Simulation summary

low-density non-crystalline InGaZnO4 (mass density 4.75 g/cm³), Ga atom (neighbours O at 1.81, 1.83 and 1.94 Å; H at 1.58 Å; nearest metal Zn at 3.06 Å; 1.58 Å from the defect) at an O vacancy holding one H (charge -1; as H on metal; the missing O was bonded to 1 In, 1 Ga and 1 Zn; nearest metals Zn at 1.6 Å, Ga at 2.0 Å, In at 2.5 Å, Ga at 3.2 Å and Zn at 3.7 Å) by LAK ΔSCF on r²SCAN geometries (remark: not checked against measurements; a learned potential made the glass; metals trap two of the electrons, and in HSE06 such forms are almost never as stable as charge +1; without the cell's charged background, about 0.2 eV higher per unit of positive charge) => Ga 2p core-level binding energy shift relative to the Ga average in the defect-free film -0.02 eV
coherently strained Al0.25Ga0.75N on GaN(0001), Ga atom (bonded to 1 H at 1.83 Å and 4 N at 1.98 to 2.03 Å; bonded to the added H; 6.1 Å into the Al0.25Ga0.75N from the interface at the N face (000-1) of GaN) at interstitial H (charge -1; 5.4 Å into the Al0.25Ga0.75N from the interface at the N face (000-1) of GaN) in a stack by r²SCAN ΔSCF on HSE06 geometries (remark: atoms' shifts narrowly missed their lab check; one small model of the interface; the alloy is an ordered stand-in) => Ga 2p binding energy shift with respect to the same atom without the defect -0.73 eV
amorphous Ga-Zn oxide (Ga:Zn = 1:2), Ga atom (neighbours O at 1.89, 1.96, 1.98 and 2.08 Å; H at 1.63 Å; nearest metal Ga at 2.96 Å; 1.63 Å from the defect) at an O vacancy holding one H (charge -1; as H on metal; the missing O was bonded to 1 Ga and 3 Zn; nearest metals Zn at 1.5 Å, Zn at 1.6 Å, Zn at 1.8 Å, Zn at 2.0 Å and Zn at 3.3 Å) by r²SCAN ΔSCF (remark: not checked against measurements; a learned potential made the glass; metals trap two of the electrons, and in HSE06 such forms are almost never as stable as charge +1; without the cell's charged background, about 0.2 eV higher per unit of positive charge) => Ga 2p core-level binding energy shift relative to the Ga average in the defect-free film 0.02 eV
In-Ga-Zn oxide (amorphous, 2:1:1 metal atomic ratio), Ga atom (neighbours O at 1.83, 1.85, 1.87 and 1.88 Å; nearest metal In at 2.95 Å), quenched structure 3, no defects by LAK ΔSCF on r²SCAN geometries (remark: not checked against measurements; a learned potential made the glass) => Ga 2p core-level binding energy shift relative to the Ga average in the defect-free film 0.44 eV
amorphous In-Ga oxide (In:Ga = 1:1), Ga atom (with a share of the trapped electrons; neighbours O at 1.92, 1.99, 2.06 and 2.16 Å; nearest metal Ga at 2.56 Å; 1.7 Å from the defect) at an O vacancy (charge 0; the missing O was bonded to 1 In and 2 Ga; nearest metals Ga at 1.7 Å, Ga at 1.7 Å, In at 2.5 Å, In at 2.9 Å and Ga at 3.2 Å) by LAK ΔSCF on r²SCAN geometries (remark: not checked against measurements; a learned potential made the glass) => Ga 2p core-level binding energy shift relative to the Ga average in the defect-free film -0.38 eV
amorphous In-Ga-Zn oxide (In:Ga:Zn = 3:1:1), Ga atom (with a share of the trapped electrons; neighbours O at 1.83, 1.85 and 1.90 Å; nearest metal In at 2.64 Å; 2.47 Å from the defect) at an O vacancy holding one H (charge -1; as H on metal; the missing O was bonded to 2 In and 2 Zn; nearest metals Zn at 2.0 Å, In at 2.3 Å, In at 2.4 Å, Ga at 2.5 Å and Zn at 2.6 Å) by LAK ΔSCF on r²SCAN geometries (remark: not checked against measurements; a learned potential made the glass; it may ionize in a larger cell; metals trap two of the electrons, and in HSE06 such forms are almost never as stable as charge +1; without the cell's charged background, about 0.2 eV higher per unit of positive charge) => Ga 2p core-level binding energy shift relative to the Ga average in the defect-free film -0.62 eV
In-Ga-Zn oxide (amorphous, 4:2:3 metal atomic ratio), Ga atom (neighbours O at 1.78, 1.81, 1.86 and 1.91 Å; nearest metal Zn at 2.83 Å; 2.56 Å from the defect) at an O vacancy (charge +2; the missing O was bonded to 2 In and 2 Ga; nearest metals Ga at 2.3 Å, In at 2.3 Å, Ga at 2.6 Å, In at 2.6 Å and In at 3.4 Å) by LAK ΔSCF on r²SCAN geometries (remark: not checked against measurements; a learned potential made the glass; without the cell's charged background, about 0.2 eV higher per unit of positive charge) => Ga 2p core-level binding energy shift relative to the Ga average in the defect-free film 0.39 eV
zinc-blende GaAs (F-43m), vacancy of As next to a vacancy of Ga, charge -2, atom: Ga with 3 As at 2.51 to 2.63 Å and 1 Ga at 2.92 Å, 2.0 Å from the defect by HSE06 ΔSCF on r²SCAN geometries (remark: such values missed their lab check, which had only other elements; one k-point can split like atoms by about 0.3 eV) => EB(Ga 2p) − EB(Ga 2p, perfect crystal) -0.51 eV
In-Ga-Zn oxide (amorphous, 1:1:4 metal atomic ratio), Ga atom (with a share of the trapped electrons; neighbours O at 1.86, 1.88 and 1.93 Å; nearest metal Zn at 2.65 Å; 1.47 Å from the defect) at an O vacancy (charge 0; the missing O was bonded to 1 Ga and 2 Zn; nearest metals Ga at 1.5 Å, Zn at 1.7 Å, Zn at 1.7 Å, Zn at 3.4 Å and Zn at 3.4 Å) by LAK ΔSCF on r²SCAN geometries (remark: not checked against measurements; a learned potential made the glass) => Ga 2p core-level binding energy shift relative to the Ga average in the defect-free film -0.01 eV
amorphous In-Ga-Zn oxide (In:Ga:Zn = 2:2:1), Ga atom (neighbours O at 1.88, 1.91, 1.97 and 2.00 Å; H at 1.75 Å; nearest metal Zn at 2.71 Å; 1.75 Å from the defect) at interstitial H (charge -1; as H on metal; nearest metals Ga at 1.8 Å, Zn at 1.9 Å, In at 2.0 Å, Ga at 3.3 Å and Zn at 3.7 Å) by LAK ΔSCF on r²SCAN geometries (remark: not checked against measurements; a learned potential made the glass; usually not the lowest form at this charge; without the cell's charged background, about 0.2 eV higher per unit of positive charge) => Ga 2p core-level binding energy shift relative to the Ga average in the defect-free film 0.29 eV
beta-Ga2O3 (C2/m), defect pair of a substitutional Al impurity at the Ga site and H at an interstitial site, charge +1, on the Ga site with 6 O at 1.94 to 2.08 Å, atom: Ga with 4 O at 1.81 to 1.94 Å, 2.3 Å from the defect by PBEsol ΔSCF on r²SCAN geometries (remark: such values missed their lab check, which had only other elements) => ΔEB(Ga 2p) relative to the same site in the perfect lattice 0.74 eV, Ga 2p core-level binding energy shift relative to the average over Ga sites in the perfect crystal 0.81 eV
In-Ga-Zn oxide (amorphous, 4:1:1 metal atomic ratio), Ga atom (with a share of the trapped electrons; neighbours O at 1.84, 1.89 and 1.97 Å; nearest metal In at 2.71 Å; 2.24 Å from the defect) at an O vacancy holding one H (charge -1; as H on metal; the missing O was bonded to 2 In and 2 Ga; nearest metals Ga at 1.8 Å, Ga at 2.2 Å, In at 2.3 Å, In at 2.3 Å and Ga at 3.4 Å) by HSE06 ΔSCF on r²SCAN geometries (remark: not checked against measurements; a learned potential made the glass; the structure isn't a minimum in HSE06; it may ionize in a larger cell; metals trap two of the electrons, and in HSE06 such forms are almost never as stable as charge +1; without the cell's charged background, about 0.2 eV higher per unit of positive charge) => Ga 2p core-level binding energy shift relative to the Ga average in the defect-free film -0.04 eV
amorphous SiO2 on β-Ga2O3(010), Ga atom (bonded to 4 O at 1.83 to 1.87 Å; 5.4 Å into the β-Ga2O3 from the interface) in a stack by HSE06 ΔSCF (remark: atoms' shifts narrowly missed their lab check; one small model of the interface) => ΔBE of Ga 2p (reference: mean line inside β-Ga2O3) -0.09 eV
GaN, substitutional Zn impurity at the Ga site, charge -1, atom: Ga with 4 N at 1.91 to 1.96 Å, 3.2 Å from the defect by HSE06 ΔSCF on r²SCAN geometries (remark: such values missed their lab check, which had only other elements) => EB(Ga 2p) − EB(Ga 2p, perfect crystal) -0.50 eV
In-Ga-Zn oxide (amorphous, 2:1:3 metal atomic ratio), Ga atom (neighbours O at 1.83, 1.84, 1.86 and 1.87 Å; nearest metal Zn at 2.84 Å), quenched structure 2, no defects by LAK ΔSCF on r²SCAN geometries (remark: not checked against measurements; a learned potential made the glass) => Ga 2p core-level binding energy shift relative to the Ga average in the defect-free film 0.17 eV
amorphous Al2O3 on amorphous InGa3Zn2O8, Ga atom (bonded to 4 O at 1.79 to 2.09 Å and 1 Cl at 2.52 Å; bonded to the added Cl; 0.5 Å into the amorphous InGa3Zn2O8 from the interface) at an O vacancy with added Cl (charge +1; 0.8 Å into the amorphous InGa3Zn2O8 from the interface) in a stack by r²SCAN ΔSCF on HSE06 geometries (remark: atoms' shifts narrowly missed their lab check; one small model of the interface) => Ga 2p core-level shift with respect to the mean binding energy in the interior of a-InGa3Zn2O8 without the defect 0.93 eV
polar-oriented GaN with Si3N4 overlayers, Ga atom (bonded to 1 H at 1.60 Å and 3 N at 1.95 to 1.96 Å; 2.3 Å from the defect's centre; 0.7 Å into the GaN from the interface at the Ga face (0001) of GaN) at an N vacancy (charge -1; 1.5 Å into the amorphous Si3N4 from the interface at the Ga face (0001) of GaN) in a stack by r²SCAN ΔSCF on HSE06 geometries (remark: atoms' shifts narrowly missed their lab check; one small model of the interface; a bond of the stack has broken) => Ga 2p binding energy shift with respect to the same atom without the defect -0.93 eV
In-Ga-Zn oxide (amorphous, 1:4:1 metal atomic ratio), Ga atom (with a share of the trapped electrons; neighbours O at 1.96, 1.96 and 1.96 Å; nearest metal In at 2.67 Å; 1.53 Å from the defect) at an O vacancy holding one H (charge -1; as H on metal; the missing O was bonded to 1 In and 2 Ga; nearest metals Ga at 1.5 Å, In at 1.6 Å, Ga at 2.3 Å, Ga at 3.3 Å and Zn at 3.6 Å) by LAK ΔSCF on r²SCAN geometries (remark: not checked against measurements; a learned potential made the glass; metals trap two of the electrons, and in HSE06 such forms are almost never as stable as charge +1; without the cell's charged background, about 0.2 eV higher per unit of positive charge) => Ga 2p core-level binding energy shift relative to the Ga average in the defect-free film 0.18 eV
In-Ga-Zn oxide (amorphous, 1:3:2 metal atomic ratio), Ga atom (neighbours O at 1.79, 1.81, 1.88 and 1.98 Å; nearest metal Ga at 2.90 Å; 2.81 Å from the defect) at interstitial H (charge +1; as a hydroxyl; nearest metals Zn at 2.4 Å, Zn at 2.5 Å, In at 2.6 Å, Ga at 2.6 Å and In at 2.7 Å) by HSE06 ΔSCF on r²SCAN geometries (remark: not checked against measurements; a learned potential made the glass; without the cell's charged background, about 0.2 eV higher per unit of positive charge) => Ga 2p core-level binding energy shift relative to the Ga average in the defect-free film 0.26 eV
amorphous In-Ga-Zn oxide (In:Ga:Zn = 2:3:1), Ga atom (neighbours O at 1.84, 2.00, 2.03 and 2.10 Å; H at 1.61 Å; nearest metal In at 3.08 Å; 1.61 Å from the defect) at an O vacancy holding one H (charge +1; as H on metal; the missing O was bonded to 1 In and 2 Ga; nearest metals Ga at 1.8 Å, In at 2.2 Å, Ga at 2.9 Å, Ga at 3.4 Å and Ga at 3.6 Å) by HSE06 ΔSCF on r²SCAN geometries (remark: not checked against measurements; a learned potential made the glass; includes a lasting rearrangement of the glass; without the cell's charged background, about 0.2 eV higher per unit of positive charge) => Ga 2p core-level binding energy shift relative to the Ga average in the defect-free film 0.26 eV
In-Ga-Zn oxide (amorphous, 1:3:6 metal atomic ratio), Ga atom (with a share of the trapped electrons; neighbours O at 1.82, 1.90 and 1.92 Å; nearest metal Ga at 2.36 Å; 2.64 Å from the defect) at an O vacancy (charge 0; the missing O was bonded to 1 Ga and 3 Zn; nearest metals Zn at 2.1 Å, Zn at 2.1 Å, Zn at 2.5 Å, Ga at 2.6 Å and Ga at 3.1 Å) by LAK ΔSCF on r²SCAN geometries (remark: not checked against measurements; a learned potential made the glass) => Ga 2p core-level binding energy shift relative to the Ga average in the defect-free film -0.50 eV
In-Ga-Zn oxide (amorphous, 3:2:1 metal atomic ratio), Ga atom (neighbours O at 1.86, 1.89, 1.91 and 2.04 Å; H at 1.81 Å; nearest metal In at 3.04 Å; 1.81 Å from the defect) at interstitial H (charge -1; as H on metal; nearest metals Ga at 1.8 Å, In at 2.0 Å, Zn at 2.4 Å, In at 2.5 Å and Ga at 2.8 Å) by r²SCAN ΔSCF (remark: not checked against measurements; a learned potential made the glass; usually not the lowest form at this charge; includes a lasting rearrangement of the glass; without the cell's charged background, about 0.2 eV higher per unit of positive charge) => Ga 2p core-level binding energy shift relative to the Ga average in the defect-free film -0.21 eV
amorphous In-Ga oxide (In:Ga = 1:5), Ga atom (neighbours O at 1.84, 1.87, 1.89, 1.94 and 2.10 Å; nearest metal Ga at 2.84 Å), defect-free, quenched sample 1 by HSE06 ΔSCF on r²SCAN geometries (remark: not checked against measurements; a learned potential made the glass) => Ga 2p core-level binding energy shift relative to the Ga average in the defect-free film -0.53 eV
amorphous Ga-Zn oxide (Ga:Zn = 1:1), Ga atom (with a share of the trapped electrons; neighbours O at 1.87, 1.94 and 2.11 Å; nearest metal Zn at 2.39 Å; 1.45 Å from the defect) at an O vacancy (charge 0; the missing O was bonded to 1 Ga and 2 Zn; nearest metals Ga at 1.4 Å, Zn at 1.6 Å, Zn at 2.2 Å, Ga at 3.1 Å and Ga at 3.5 Å) by HSE06 ΔSCF on r²SCAN geometries (remark: not checked against measurements; a learned potential made the glass) => Ga 2p core-level binding energy shift relative to the Ga average in the defect-free film -0.36 eV